C in place of one Ta atom 0.6 Å below the N-terminated ε-TaN(10-11) surface, C relaxes off the site / rev-vdW-DF2 / d_min(C–Ta) 2.21 Å